Within r2SCAN+D3(BJ), NbW2MoS5Te3 [Pm] (-1% biaxial strain in the (001) plane) is found to have a theoretical Eg of 0.00 eV. Within PBEsol, Ga₅InP₂As₄ [R3, rhombohedral] is found to have an enthalpy of formation of -0.29 eV/atom. Within HSEsol, wurtzite MgS [P63mc] is found to have a theoretical direct band gap of 4.420 eV. Within LDA, lanthanum yttriate [Cm, monoclinic] (remark: doubtful: it includes the strain energy of another functional's geometry) is found to have an enthalpy of formation of -3.74 eV/atom.